When tetragonal MnCo2NiN in #123 is calculated with r²SCAN, the reflectance (450 nm) is 50 %, the reflectance (550 nm) is 54 %, the reflectance (633 nm) is 52 % and the reflectance (650 nm) is 51 %.
When hexagonal Y3Ir2PtIn3 in #189 is calculated with r²SCAN, the reflectance (450 nm) is 53 %, the reflectance (550 nm) is 45 %, the reflectance (633 nm) is 45 % and the reflectance (650 nm) is 49 %.
We ran r²SCAN on orthorhombic MgCoSi2 in #63 and found that its reflectance (450 nm) is 50 %, its reflectance (550 nm) is 52 %, its reflectance (633 nm) is 47 % and its reflectance (650 nm) is 47 %.
When tetragonal CaIn6 in #125 is calculated with r²SCAN, the reflectance (450 nm) is 72 %, the reflectance (550 nm) is 72 %, the reflectance (633 nm) is 70 % and the reflectance (650 nm) is 70 %.
When PtIn5 in I4/mcm is calculated with r²SCAN, the reflectance (450 nm) is 73 %, the reflectance (550 nm) is 75 %, the reflectance (633 nm) is 75 % and the reflectance (650 nm) is 75 %.
When YPtB4 in I4/mmm is calculated with r²SCAN, the reflectance (450 nm) is 38 %, the reflectance (550 nm) is 47 %, the reflectance (633 nm) is 47 % and the reflectance (650 nm) is 48 %.
We ran r²SCAN on monoclinic Pd4Cu2Ag3 in #12 and found that its reflectance (450 nm) is 53 %, its reflectance (550 nm) is 58 %, its reflectance (633 nm) is 62 % and its reflectance (650 nm) is 62 %.
When orthorhombic LaZn7Al5 in #44 is calculated with r²SCAN, the reflectance (450 nm) is 73 %, the reflectance (550 nm) is 74 %, the reflectance (633 nm) is 76 % and the reflectance (650 nm) is 76 %.
When Cr2GeC MAX phase is calculated with r²SCAN, the reflectance (450 nm) is 50 %, the reflectance (550 nm) is 47 %, the reflectance (633 nm) is 52 % and the reflectance (650 nm) is 53 %.
When tetragonal La2NiCu3Ge4 in #115 is calculated with r²SCAN, the reflectance (450 nm) is 47 %, the reflectance (550 nm) is 50 %, the reflectance (633 nm) is 52 % and the reflectance (650 nm) is 52 %.
We ran r²SCAN on cubic Cs2KZnF6 in #225 and found that its reflectance (450 nm) is 25 %, its reflectance (550 nm) is 11 %, its reflectance (633 nm) is 6 % and its reflectance (650 nm) is 5 %.
We ran r²SCAN on tetragonal MgRuSn4 in #140 and found that its reflectance (450 nm) is 55 %, its reflectance (550 nm) is 59 %, its reflectance (633 nm) is 60 % and its reflectance (650 nm) is 60 %.
We ran r²SCAN on orthorhombic Ca2AgZn5 in #63 and found that its reflectance (450 nm) is 73 %, its reflectance (550 nm) is 75 %, its reflectance (633 nm) is 77 % and its reflectance (650 nm) is 77 %.
When orthorhombic ScTiIr in #62 is calculated with r²SCAN, the reflectance (450 nm) is 46 %, the reflectance (550 nm) is 41 %, the reflectance (633 nm) is 49 % and the reflectance (650 nm) is 50 %.
We ran r²SCAN on tetragonal MgCoSi in #129 and found that its reflectance (450 nm) is 38 %, its reflectance (550 nm) is 43 %, its reflectance (633 nm) is 54 % and its reflectance (650 nm) is 55 %.
When Zr2RhB6 in Pbam is calculated with r²SCAN, the reflectance (450 nm) is 48 %, the reflectance (550 nm) is 47 %, the reflectance (633 nm) is 49 % and the reflectance (650 nm) is 49 %.
We ran r²SCAN on orthorhombic BaIn2Al in #63 and found that its reflectance (450 nm) is 62 %, its reflectance (550 nm) is 60 %, its reflectance (633 nm) is 59 % and its reflectance (650 nm) is 58 %.
When tetragonal SrYPt2 in #123 is calculated with r²SCAN, the reflectance (450 nm) is 47 %, the reflectance (550 nm) is 52 %, the reflectance (633 nm) is 53 % and the reflectance (650 nm) is 54 %.
We ran r²SCAN on La3Ag2Au in P4/mmm and found that its reflectance (450 nm) is 46 %, its reflectance (550 nm) is 61 %, its reflectance (633 nm) is 52 % and its reflectance (650 nm) is 52 %.
When CaY2Zn3 in P4/mmm is calculated with r²SCAN, the reflectance (450 nm) is 49 %, the reflectance (550 nm) is 46 %, the reflectance (633 nm) is 53 % and the reflectance (650 nm) is 54 %.
We ran r²SCAN on B2 AuZn in #221 and found that its reflectance (450 nm) is 66 %, its reflectance (550 nm) is 65 %, its reflectance (633 nm) is 69 % and its reflectance (650 nm) is 73 %.
We ran r²SCAN on cubic CuInBi in #216 and found that its reflectance (450 nm) is 70 %, its reflectance (550 nm) is 75 %, its reflectance (633 nm) is 74 % and its reflectance (650 nm) is 75 %.
When trigonal AsTe in #164 is calculated with r²SCAN+rVV10, the reflectance (450 nm) is 81 %, the reflectance (550 nm) is 79 %, the reflectance (633 nm) is 76 % and the reflectance (650 nm) is 76 %.
When tetragonal HfZr2Sn in #123 is calculated with r²SCAN, the reflectance (450 nm) is 52 %, the reflectance (550 nm) is 47 %, the reflectance (633 nm) is 53 % and the reflectance (650 nm) is 58 %.
We ran r²SCAN on tetragonal BaMgInSn2 in #119 and found that its reflectance (450 nm) is 57 %, its reflectance (550 nm) is 56 %, its reflectance (633 nm) is 54 % and its reflectance (650 nm) is 53 %.
We ran r²SCAN on cubic FeNiRhGa in #216 and found that its reflectance (450 nm) is 57 %, its reflectance (550 nm) is 50 %, its reflectance (633 nm) is 50 % and its reflectance (650 nm) is 49 %.
When orthorhombic Sc2Ir in #62 is calculated with r²SCAN, the reflectance (450 nm) is 45 %, the reflectance (550 nm) is 44 %, the reflectance (633 nm) is 49 % and the reflectance (650 nm) is 50 %.
We ran r²SCAN+rVV10 on trigonal In2Te3 in #164 and found that its reflectance (450 nm) is 46 %, its reflectance (550 nm) is 45 %, its reflectance (633 nm) is 40 % and its reflectance (650 nm) is 39 %.
When tetragonal ZrFeCoP2 in #119 is calculated with r²SCAN, the reflectance (450 nm) is 43 %, the reflectance (550 nm) is 45 %, the reflectance (633 nm) is 48 % and the reflectance (650 nm) is 50 %.
We ran r²SCAN on hexagonal Pa2ScB6C3 in #191 and found that its reflectance (450 nm) is 40 %, its reflectance (550 nm) is 45 %, its reflectance (633 nm) is 47 % and its reflectance (650 nm) is 46 %.
We ran r²SCAN on tetragonal RuOF in #92 and found that its reflectance (450 nm) is 34 %, its reflectance (550 nm) is 32 %, its reflectance (633 nm) is 29 % and its reflectance (650 nm) is 31 %.
We ran r²SCAN on rhombohedral BaMg2Zn9 in #166 and found that its reflectance (450 nm) is 77 %, its reflectance (550 nm) is 74 %, its reflectance (633 nm) is 71 % and its reflectance (650 nm) is 70 %.